{"compound": "tetragonal ordered Mg0.5Cd0.5Te", "space_group": "P-4m2", "method": "r2SCAN and r2SCAN+rVV10", "refractive index for light polarized perpendicular to the c axis": 2.464, "n (E ∥ c)": 2.448}
{"compound": "orthorhombic Sr2FeGaO5", "space_group": "Cmc21", "method": "r2SCAN+U", "constant-volume specific heat (Cv, 298 K) [J g⁻¹ K⁻¹]": 0.480}